## alpha-quartz GeO2, boron substitutional on germanium, defect charge -1, C2 point symmetry
RPBE at r2SCAN's lattice results
interatomic distance d_B–O from the defect B, averaged over 4 adjacent O atoms: 1.495 Å